Computed values

We ran HSE06 hybrid DFT on Fe5Si (P4/mmm, tetragonal) and found that its bulk modulus is 116 GPa. When PbHfSi2O8 (P3, trigonal) is calculated with MACE-MPA-0 (machine-learned potential), the formation energy is -2.47 eV/atom.